Computed values

L21 LaAg2In, +3% biaxial strain in the (110) plane / LDA / DOS within ~0.2 eV of E_F 0.450 states/eV per atom / Fermi velocity averaged over the Fermi surface 5.587 10⁵ m/s